otherwise H-covered Si(111), band of the Si-B stretch of BH2 bonded to Si (one mode per cell) at the reacting site after the step BH3(g) → BH2* + H* (at two neighbouring top atoms (bare Si and bare Si)), 1.2 nm² cell by rev-vdW-DF2 (remark: not checked against measurements; the product may have lower forms) => surface-normal component of the infrared intensity per cell 2.1 km/mol